Si(100)-(2×1):Cl with one Cl on each dimer atom, etch step (*Si)2(*SiCl)SiCl + H(g) → (*Si)2SiHCl + *SiCl• (H• breaking the Si-Si dimer bond), 1.18 nm² cell by r2SCAN+rVV10 (remark: not checked against measurements) -> binding energy of the reactant on the surface before reaction (negative if bound) -0.07 eV, reaction energy referenced to the separated reactants -1.29 eV
amorphous SiO2 with 4.1 OH per nm², reaction O-H* + SiMe3(NC4H8) → O-SiMe3* + pyrrolidine (first ligand exchange), 1.45 nm² cell by rev-vdW-DF2//r2SCAN+rVV10 (remark: not checked against measurements; one patch of a glass that a learned potential made) -> pre-reaction adsorption energy, negative when bound -1.16 eV, reaction energy from separated reactants to separated products -0.89 eV, reaction energy to the adsorbed product state, referenced to the separated reactants, before desorption -1.80 eV, product desorption energy 0.91 eV
clean silicon (001) surface with a 2×1 reconstruction, reaction SiH2Cl2(g) → SiHCl2* + H* (dissociative adsorption; SiHCl2 goes to the Ge atom and H to the Si atom) at the two atoms of one dimer (bare Si and bare Ge), 2.36 nm² cell by r2SCAN+rVV10 (remark: not checked against measurements) -> pre-reaction adsorption energy, negative when bound -0.51 eV, energy of reaction, from isolated reactants to product -2.06 eV